Computed values

r2SCAN meta-GGA run on TlAuSb [Pna2₁] finished: unit cell dimension a = 6.651 Å, cell parameter along the b axis = 14.63 Å, c-axis length = 6.610 Å
DFT (PBEsol) run on TiMnCo4 [F-43m] finished: unit cell dimension a = 6.540 Å
r2SCAN meta-GGA run on PdLaGeP [P4/nmm] finished: unit cell dimension a = 4.222 Å, c-axis length = 9.648 Å
r2SCAN meta-GGA run on HgCd₃S₄ [P4̄3m], point defect Ag_Cd, 1 in 12 finished: unit cell dimension a = 5.885 Å, average distance from the dopant site to its 4 nearest neighbors = 2.512 Å, ΔV/V (per-atom volumes) = -0.717 %
r2SCAN meta-GGA run on tantalum arsenide [I4₁md], point defect W_Ta, 1 in 18 finished: unit cell dimension a = 3.435 Å, c-axis length = 11.72 Å, average distance from the dopant site to its 6 nearest neighbors = 2.591 Å, ΔV/V (per-atom volumes) = -0.474 %
r2SCAN+rVV10 run on Mn3PtS8 [R-3m] finished: unit cell dimension a = 6.781 Å, c-axis length = 17.16 Å, mass density = 4.492 g/cm^3, avg. NN distance rNN = 2.348 Å, average interlayer spacing = 5.721 Å
r2SCAN meta-GGA run on Ta₄SrLi₃O₁₂ [Im3̄], point defect Au_Li, 1 in 6 finished: unit cell dimension a = 7.714 Å, average distance from the dopant site to its 4 nearest neighbors = 2.334 Å, ΔV/V (per-atom volumes) = 2.545 %
DFT (PBEsol) run on Co₉Nb₂Ta [P4/mmm] finished: unit cell dimension a = 3.588 Å, c-axis length = 10.76 Å
r2SCAN meta-GGA run on Pd2B [Pnnm], Ni substituting for Pd, 25% Ni finished: unit cell dimension a = 4.639 Å, cell parameter along the b axis = 4.986 Å, c-axis length = 3.105 Å, average distance from the dopant site to its 3 nearest neighbors = 1.972 Å, ΔV/V (per-atom volumes) = -5.789 %
r2SCAN meta-GGA run on IrY₂Si [C2], point defect Ag_Ir, 1 in 7 finished: unit cell dimension a = 4.133 Å, cell parameter along the b axis = 10.60 Å, c-axis length = 4.052 Å, average distance from the dopant site to its 2 nearest neighbors = 2.637 Å, ΔV/V (per-atom volumes) = 0.903 %
r2SCAN+rVV10 run on HfWTe₄ [Cm] finished: unit cell dimension a = 14.61 Å, cell parameter along the b axis = 3.582 Å, c-axis length = 6.739 Å, mass density = 8.913 g/cm^3, avg. NN distance rNN = 2.776 Å, lattice angle β of the conventional cell = 112.7 deg
r2SCAN meta-GGA run on L12 PdCu3 [Pm-3m], Pt substituting for Cu, 1 in 24 finished: unit cell dimension a = 3.687 Å, average distance from the dopant site to its 12 nearest neighbors = 2.643 Å, ΔV/V (per-atom volumes) = 1.170 %